DFT results

compound & case & functional & remark & result \\
\hline
polar orthorhombic HfO$_{2}$ (space group Pca2_1) with 6.25% of the cations replaced by Al and 6.25% by Nb & stress-free, one Hf$_{28}$Al$_{2}$Nb$_{2}$O$_{64}$ SQS, monodomain, 1 = long axis, 3 = polarization direction with fluorite as the nonpolar reference & HSE06 hybrid DFT & not checked against measurements & piezoelectric coefficient e$_{33}$ -1.66 C/m2; piezoelectric coefficient e$_{31}$ -3.08 C/m2; piezoelectric coefficient e$_{32}$ -1.75 C/m2; piezoelectric coefficient e$_{15}$ -0.59 C/m2; piezoelectric coefficient e$_{24}$ 0.58 C/m2 \\
polar orthorhombic (Pca21) ZrO2 with Y on 3.12% of the cation sites, Ga on 3.12% of the cation sites and compensating vacancies on 1.56% of the O sites & stress-free, one quasi-random Zr30YGaO63 cell, single domain, axis 1 the long one and 3 along the polarization as counted from fluorite & r2SCAN meta-GGA & not checked against measurements & piezoelectric coefficient e$_{33}$ -1.18 C/m2; piezoelectric coefficient e$_{31}$ -1.48 C/m2; piezoelectric coefficient e$_{32}$ -1.65 C/m2; piezoelectric coefficient e$_{15}$ -0.18 C/m2; piezoelectric coefficient e$_{24}$ 0.79 C/m2 \\
polar o-phase of HfO$_{2}$ (Pca2_1) with Sn substituting 6.25% of the cations and 1.56% of the O sites left vacant without charge compensation & stress-free, one Hf$_{30}$Sn$_{2}$O$_{63}$ SQS, monodomain, 1 = long axis, 3 = polarization direction with fluorite as the nonpolar reference & r2SCAN+rVV10 & not checked against measurements & piezoelectric coefficient e$_{33}$ -1.38 C/m2; piezoelectric coefficient e$_{31}$ -1.87 C/m2; piezoelectric coefficient e$_{32}$ -1.61 C/m2; piezoelectric coefficient e$_{15}$ -0.30 C/m2; piezoelectric coefficient e$_{24}$ 0.59 C/m2 \\
Er-substituted polar orthorhombic HfO$_{2}$ with Er on 6.25% of cation sites and 1.56% of the O sites vacant to compensate it & coherently strained (001) film, +2% biaxial, disorder represented by one Hf$_{30}$Er$_{2}$O$_{63}$ quasirandom cell, single ferroelectric domain, 1-axis long, 3-axis parallel to the fluorite-referenced polarization & DFT (PBEsol) & not checked against measurements & piezoelectric coefficient e$_{33}$ -1.88 C/m2; piezoelectric coefficient e$_{31}$ -2.65 C/m2; piezoelectric coefficient e$_{32}$ -1.67 C/m2; piezoelectric coefficient e$_{15}$ -0.53 C/m2; piezoelectric coefficient e$_{24}$ 0.44 C/m2 \\
Ga-doped wurtzite Al$_{0.75}$Sc$_{0.25}$N with Ga on 16.7% of cation sites & (0001) growth plane, -2% biaxial strain, one quasi-random Al$_{28}$Sc$_{12}$Ga$_{8}$N$_{48}$ simulation cell, free of domain walls & r2SCAN+rVV10 & not checked against measurements & piezoelectric coefficient e$_{33}$ 1.46 C/m2; piezoelectric coefficient e$_{31}$ -0.74 C/m2; piezoelectric coefficient e$_{15}$ -0.43 C/m2; e$_{31}$,eff of a substrate-clamped thin film -1.36 C/m2 \\
wurtzite-type AlN with calcium substituted on 12.5% and titanium on 12.5% of the cation sites & cell and ions relaxed to zero stress, one Al$_{36}$Ca$_{6}$Ti$_{6}$N$_{48}$ SQS cell, single ferroelectric domain & r2SCAN+rVV10 & not checked against measurements & piezoelectric coefficient e$_{33}$ 1.68 C/m2; piezoelectric coefficient e$_{31}$ -0.53 C/m2; piezoelectric coefficient e$_{15}$ -0.29 C/m2; e$_{31}$,eff of a substrate-clamped thin film -1.27 C/m2 \\
wurtzite AlN doped with 33.3% Sc on the cation sites, with the dopants aligned in continuous columns along the c axis & unstrained single-domain Al$_{32}$Sc$_{16}$N$_{48}$ supercell & r2SCAN+rVV10 & - & piezoelectric coefficient e$_{33}$ 2.41 C/m2; piezoelectric coefficient e$_{31}$ -0.75 C/m2; piezoelectric coefficient e$_{15}$ -0.26 C/m2; e$_{31}$,eff of a substrate-clamped thin film -2.15 C/m2 \\
Pca2_1 ZrO$_{2}$:(Y,Ge) with 12.5% Y and 6.25% Ge on the cation sublattice and 3.12% charge-compensating V_O on the O sublattice & stress-free, one Zr$_{26}$Y$_{4}$Ge$_{2}$O$_{62}$ SQS, monodomain, 1 = long axis, 3 = polarization direction with fluorite as the nonpolar reference & DFT (PBEsol) & not checked against measurements; functionals disagree widely & piezoelectric coefficient e$_{33}$ -0.79 C/m2 \\
polar orthorhombic (Pca21) ZrO$_{2}$ with Ti on 6.25% of the cation sites & coherently strained (111) film, -2% biaxial, disorder represented by one Zr$_{30}$Ti$_{2}$O$_{64}$ quasirandom cell, single ferroelectric domain, 1-axis long, 3-axis parallel to the fluorite-referenced polarization & r2SCAN+rVV10 & not checked against measurements & piezoelectric coefficient e$_{33}$ -2.28 C/m2; piezoelectric coefficient e$_{31}$ -1.62 C/m2; piezoelectric coefficient e$_{32}$ -2.30 C/m2; piezoelectric coefficient e$_{15}$ -0.26 C/m2; piezoelectric coefficient e$_{24}$ 0.80 C/m2 \\
polar orthorhombic (Pca21) Hf$_{0.5}$Zr$_{0.5}$O$_{2}$ with N on 9.38% of the anion sites and compensating vacancies on 4.69% of the O sites & stress-free, one Hf$_{16}$Zr$_{16}$O$_{55}$N$_{6}$ SQS, monodomain, 1 = long axis, 3 = polarization direction with fluorite as the nonpolar reference & r2SCAN meta-GGA & not checked against measurements; a more distorted form of the stress-free polar phase is lower & piezoelectric coefficient e$_{33}$ -0.71 C/m2; piezoelectric coefficient e$_{31}$ -0.64 C/m2; piezoelectric coefficient e$_{32}$ -0.93 C/m2; piezoelectric coefficient e$_{15}$ -0.03 C/m2; piezoelectric coefficient e$_{24}$ 0.57 C/m2 \\
Gd-doped wurtzite Al$_{0.67}$Sc$_{0.33}$N with Gd on 2.08% of cation sites & cell and ions relaxed to zero stress, one Al$_{31}$Sc$_{16}$GdN$_{48}$ SQS cell, single ferroelectric domain & HSE06 hybrid DFT & not checked against measurements & piezoelectric coefficient e$_{33}$ 2.54 C/m2; piezoelectric coefficient e$_{31}$ -0.71 C/m2; piezoelectric coefficient e$_{15}$ -0.25 C/m2; e$_{31}$,eff of a substrate-clamped thin film -2.36 C/m2 \\
Y-doped wurtzite Al$_{0.67}$Sc$_{0.33}$N with Y on 8.33% of cation sites & (0001) growth plane, +3% biaxial strain, one quasi-random Al$_{28}$Sc$_{16}$Y$_{4}$N$_{48}$ simulation cell, free of domain walls & r2SCAN+rVV10 & not checked against measurements; functionals disagree widely & piezoelectric coefficient e$_{33}$ 3.78 C/m2 \\
wurtzite Zn$_{0.67}$Mg$_{0.33}$O with lanthanum substituted on 8.33% of cation sites and a compensating cation-vacancy concentration of 4.17% of cation sites & cell and ions relaxed to zero stress, one Zn$_{26}$Mg$_{16}$La$_{4}$O$_{48}$ SQS cell, single ferroelectric domain & DFT (PBEsol) & not checked against measurements & piezoelectric coefficient e$_{33}$ 1.64 C/m2; piezoelectric coefficient e$_{31}$ -0.54 C/m2; piezoelectric coefficient e$_{15}$ -0.85 C/m2; e$_{31}$,eff of a substrate-clamped thin film -1.42 C/m2 \\
Pca2_1 Hf$_{0.5}$Zr$_{0.5}$O$_{2}$:(La,Si) with 6.25% La and 3.12% Si on the cation sublattice and 1.56% charge-compensating V_O on the O sublattice & stress-free, one Zr$_{15}$Hf$_{14}$La$_{2}$SiO$_{63}$ SQS, monodomain, 1 = long axis, 3 = polarization direction with fluorite as the nonpolar reference & r2SCAN meta-GGA & not checked against measurements & piezoelectric coefficient e$_{33}$ -1.01 C/m2; piezoelectric coefficient e$_{31}$ -1.29 C/m2; piezoelectric coefficient e$_{32}$ -1.42 C/m2; piezoelectric coefficient e$_{15}$ 0.00 C/m2; piezoelectric coefficient e$_{24}$ 0.75 C/m2 \\
Gd-doped wurtzite AlN with Gd on 33.3% of cation sites & (0001) growth plane, +3% biaxial strain, one quasi-random Al$_{32}$Gd$_{16}$N$_{48}$ simulation cell, free of domain walls & DFT (PBEsol) & not checked against measurements & piezoelectric coefficient e$_{33}$ 2.47 C/m2; piezoelectric coefficient e$_{31}$ -0.62 C/m2; piezoelectric coefficient e$_{15}$ -0.24 C/m2; e$_{31}$,eff of a substrate-clamped thin film -2.00 C/m2 \\
wurtzite-type GaN with calcium substituted on 16.7% and titanium on 16.7% of the cation sites & cell and ions relaxed to zero stress, one Ga$_{32}$Ca$_{8}$Ti$_{8}$N$_{48}$ SQS cell, single ferroelectric domain & DFT-LDA & not checked against measurements & piezoelectric coefficient e$_{33}$ 1.27 C/m2; piezoelectric coefficient e$_{31}$ -0.50 C/m2; piezoelectric coefficient e$_{15}$ -0.30 C/m2; e$_{31}$,eff of a substrate-clamped thin film -1.11 C/m2 \\
polar orthorhombic (Pca21) ZrO2 with Ga on 12.5% of the cation sites and compensating vacancies on 3.12% of the O sites & (111) film at +2% biaxial strain, one quasi-random Zr28Ga4O62 cell, single domain, axis 1 the long one and 3 along the polarization as counted from fluorite & r2SCAN meta-GGA & not checked against measurements; the polar phase is strongly distorted & piezoelectric coefficient e$_{33}$ -0.94 C/m2; piezoelectric coefficient e$_{31}$ -1.41 C/m2; piezoelectric coefficient e$_{32}$ -1.03 C/m2; piezoelectric coefficient e$_{15}$ -0.15 C/m2; piezoelectric coefficient e$_{24}$ 0.82 C/m2 \\
Er-doped wurtzite GaN with Er on 41.7% of cation sites & cell and ions relaxed to zero stress, one Ga$_{28}$Er$_{20}$N$_{48}$ SQS cell, single ferroelectric domain & DFT (PBEsol) & not checked against measurements & piezoelectric coefficient e$_{33}$ 1.90 C/m2; piezoelectric coefficient e$_{31}$ -0.58 C/m2; piezoelectric coefficient e$_{15}$ -0.30 C/m2; e$_{31}$,eff of a substrate-clamped thin film -1.79 C/m2 \\
wurtzite GaN with Sr on 12.5% of the cation sites and Sn on 12.5% of the cation sites & stress-free, one quasi-random Ga36Sr6Sn6N48 cell, single domain & HSE06 hybrid DFT & not checked against measurements & piezoelectric coefficient e$_{33}$ 0.77 C/m2; piezoelectric coefficient e$_{31}$ -0.39 C/m2; piezoelectric coefficient e$_{15}$ -0.30 C/m2; e$_{31}$,eff of a substrate-clamped thin film -0.65 C/m2 \\
wurtzite AlN with La on 33.3% of the cation sites & (0001) film at +1% biaxial strain, one quasi-random Al32La16N48 cell, single domain & r2SCAN+rVV10 & not checked against measurements & piezoelectric coefficient e$_{33}$ 1.25 C/m2; piezoelectric coefficient e$_{31}$ -0.77 C/m2; piezoelectric coefficient e$_{15}$ -0.74 C/m2; e$_{31}$,eff of a substrate-clamped thin film -1.31 C/m2 \\
wurtzite-type AlN with indium substituted on 4.17% and gadolinium on 4.17% of the cation sites & cell and ions relaxed to zero stress, one Al$_{44}$In$_{2}$Gd$_{2}$N$_{48}$ SQS cell, single ferroelectric domain & DFT-LDA & not checked against measurements & piezoelectric coefficient e$_{33}$ 1.65 C/m2; piezoelectric coefficient e$_{31}$ -0.67 C/m2; piezoelectric coefficient e$_{15}$ -0.39 C/m2; e$_{31}$,eff of a substrate-clamped thin film -1.23 C/m2 \\
polar orthorhombic (space group No. 29, Pca2_1) ZrO$_{2}$ containing Mo on 6.25% of cation sites and compensating cation-site vacancies on 3.12% of cation sites & stress-free, one Zr$_{29}$Mo$_{2}$O$_{64}$ SQS, monodomain, 1 = long axis, 3 = polarization direction with fluorite as the nonpolar reference & r2SCAN+rVV10 & not checked against measurements & piezoelectric coefficient e$_{33}$ -2.00 C/m2; piezoelectric coefficient e$_{31}$ -2.95 C/m2; piezoelectric coefficient e$_{32}$ -2.34 C/m2; piezoelectric coefficient e$_{15}$ -0.40 C/m2; piezoelectric coefficient e$_{24}$ 0.58 C/m2 \\
yttrium-substituted ZrO$_{2}$ in the ferroelectric o-phase (Pca21) with a cation doping level of 6.25%, a compensating vacancy concentration of 1.56% of O sites and sequential dopant filling of adjacent (001) cation layers & zero stress, Zr$_{30}$Y$_{2}$O$_{63}$ supercell, single domain, axis 1 ∥ long axis, axis 3 ∥ P (fluorite reference) & r2SCAN+rVV10 & not checked against measurements & piezoelectric coefficient e$_{33}$ -0.83 C/m2; piezoelectric coefficient e$_{31}$ -0.66 C/m2; piezoelectric coefficient e$_{32}$ -1.78 C/m2; piezoelectric coefficient e$_{15}$ -0.06 C/m2; piezoelectric coefficient e$_{24}$ 0.95 C/m2 \\
polar orthorhombic ZrO$_{2}$ (space group Pca2_1) with 12.5% of the cations replaced by Y and 12.5% by Ta & stress-free, one Zr$_{24}$Y$_{4}$Ta$_{4}$O$_{64}$ SQS, monodomain, 1 = long axis, 3 = polarization direction with fluorite as the nonpolar reference & DFT (PBEsol) & not checked against measurements & piezoelectric coefficient e$_{33}$ -1.69 C/m2; piezoelectric coefficient e$_{31}$ -1.81 C/m2; piezoelectric coefficient e$_{32}$ -1.75 C/m2; piezoelectric coefficient e$_{15}$ -0.28 C/m2; piezoelectric coefficient e$_{24}$ 0.80 C/m2 \\